{"compound": "Cd5Zn3S6Te2", "space_group": "R3m", "system": "neutral S vacancy (site 5 of 6), 48-atom cell, from the pure elements", "method": "r2SCAN", "formation energy [eV]": 2.9}
{"compound": "triclinic Sn5Ge3Si4", "space_group": "P1", "system": "neutral Si vacancy defect (VSi) (next to 2 Si and 2 Sn), 24-atom supercell, referenced to the pure elements", "method": "PBEsol", "remark": "doubtful", "formation energy [eV]": 1.1}
{"compound": "CuBiSeTe", "system": "neutral Se-on-Te antisite in a sheet, 32-atom cell, from the pure elements", "method": "PBEsol", "formation energy [eV]": -0.3}
{"compound": "monoclinic Al3GaIn3P7", "space_group": "Cm", "system": "neutral P vacancy defect (VP) (site 7 of 7), 42-atom supercell, referenced to the pure elements", "method": "LDA", "remark": "doubtful: it includes the strain energy of another functional's geometry", "formation energy [eV]": 2.4}
{"compound": "tetragonal Bi3Ca4Ba2F2", "space_group": "I4/mmm", "system": "neutral H in an interstitial position (H_i), 33-atom supercell, referenced to the pure elements", "method": "r2SCAN", "formation energy [eV]": -1.1}
{"compound": "rhombohedral Hf4C3S", "space_group": "R-3m", "system": "neutral O in an interstitial position (O_i), 32-atom supercell, referenced to the pure elements", "method": "HSE06", "remark": "doubtful: it includes the strain energy of another functional's geometry", "formation energy [eV]": -0.5}
{"compound": "tetragonal AlAg3Au4", "space_group": "P4/mmm", "system": "neutral Au vacancy defect (VAu) (13-fold site), 32-atom supercell, referenced to the pure elements", "method": "PBEsol", "formation energy [eV]": 0.8}
{"compound": "hexagonal SnPd2Ca", "space_group": "P6_3/mmc", "system": "neutral native Ca interstitial (Ca_i), 32-atom supercell, referenced to the pure elements", "method": "PET-OMat-S (machine-learned potential)", "formation energy [eV]": 0.3}
{"compound": "rhombohedral ordered Cd0.4Zn0.6Te", "space_group": "R3m", "system": "neutral Zn-on-Te antisite defect (ZnTe) (site 4 of 5), 40-atom supercell, referenced to the pure elements", "method": "HSE06", "remark": "doubtful: it includes the strain energy of another functional's geometry", "formation energy [eV]": 3.9}
{"compound": "Pt2Al3", "space_group": "P-3m1", "system": "neutral Pt vacancy, 45-atom cell, Pt-rich", "method": "HSE06", "remark": "doubtful: it includes the strain energy of another functional's geometry", "formation energy [eV]": 3.4}
{"compound": "orthorhombic Y2SSe2", "space_group": "Cmcm", "system": "neutral Y vacancy defect (VY) (6-fold site), 30-atom supercell, referenced to the pure elements", "method": "optPBE-vdW", "remark": "doubtful: it includes the strain energy of another functional's geometry", "formation energy [eV]": 6.9}
{"compound": "In2CuAu3Sn3", "space_group": "P3m1", "system": "neutral Au-on-In antisite (4-fold site), 36-atom cell, from the pure elements", "method": "r2SCAN", "remark": "doubtful", "formation energy [eV]": 0.5}